Simulation summary

crystal; symmetry; method; result
orthorhombic Pd8Hf2P; Immm; r2SCAN; "λ_dip (reflectance) 700 nm; reflectivity at the dip wavelength 44 %"
CeAuSb2; P4/nmm; r²SCAN+rVV10; calculated density 9.61 g/cc